Compound & Space group & System & Theory & Shear modulus [GPa] & Young's modulus [GPa] \\
\hline
Cs2GeN2 & C2/m & spin-unpolarized & r2SCAN+rVV10 & 14 & 36 \\
Ru4MoLaGe3 & I4mm & - & r2SCAN meta-GGA & 80.2 & 208 \\
AgYBaTe3 & Cmcm & - & r2SCAN+rVV10 & 20.7 & 53.1 \\
Ta2BC & Pmmn & - & r2SCAN meta-GGA & 209 & 513 \\